r2SCAN meta-GGA predicts that a (310) slab of Ba<sub>8</sub>Na<sub>4</sub>IBr<sub>3</sub>O<sub>24</sub> (Pm-3m, No. 221) has a surface energy γ of 0.9 J/m2. r2SCAN meta-GGA predicts that a (001) slab of GaAuTe<sub>2</sub> (I-42m, No. 121) has a surface energy γ of 0.1 J/m2. r2SCAN meta-GGA gives the (001) surface of ScCrO2 (P2/c) a surface energy γ of 0.9 J/m2. r2SCAN+rVV10 predicts that a (010) slab of Sn<sub>2</sub>Na<sub>2</sub>Se<sub>3</sub> (C2/c, No. 15) has a surface energy γ of 0.3 J/m2. r2SCAN meta-GGA predicts that the (103) surface of PaCo2 (I41/amd) (remark: perhaps lowered by a distortion) has a surface energy γ of 1.3 J/m2. r2SCAN meta-GGA gives the (102) surface of NbP (I41md) a surface energy γ of 2.5 J/m2. r2SCAN meta-GGA gives a (001) slab of IrRhMn (P4/mmm, No. 123) a surface energy γ of 2.5 J/m2. r2SCAN meta-GGA predicts that a (131) slab of CoMn<sub>3</sub> (Cmcm, No. 63) has a surface energy γ of 2.2 J/m2. r2SCAN meta-GGA gives a (041) slab of NiCo<sub>3</sub>La<sub>2</sub>B<sub>4</sub> (C222, No. 21) (without spin polarization) a surface energy γ of 2.0 J/m2. r2SCAN meta-GGA gives a (110) slab of RuVAs (F-43m, No. 216) a surface energy γ of 2.1 J/m2. r2SCAN meta-GGA predicts that a (01-14) slab of Al<sub>6</sub>CuPd<sub>3</sub>Fe<sub>2</sub> (P-3m1, No. 164) has a surface energy γ of 1.5 J/m2. r2SCAN meta-GGA predicts that a (01-13) slab of WNbAlMgN<sub>4</sub> (P3m1, No. 156) has a surface energy γ of 2.6 J/m2.